Simulation summary

r2SCAN + SOC predicts that Na₃Y₂ScO₆ (C2/m, monoclinic) has a r2SCAN gap with the coupling of 4.90 eV. r2SCAN+rVV10 gives RbNaAl₂Cl₈ (R-3, rhombohedral) an electron mass (in the ab plane) of 0.42 m_e and an electron mass (along c) of 0.45 m_e.